Simulation summary

## LaAuBi₂ [P4/nmm], (111)-oriented surface
r²SCAN+rVV10 results
surface energy per unit area: 0.8 J/m^2

## Hg2SiTe4 [I-4], (001) surface
r²SCAN+rVV10 results
surface energy per unit area: 0.3 J/m^2

## WC-type VN [P6̄m2], (101̄0)-oriented surface
r²SCAN results
surface energy per unit area: 3.5 J/m^2

## Zr₂N [P4₂/mnm], (221)-oriented surface
r²SCAN results
surface energy per unit area: 2.2 J/m^2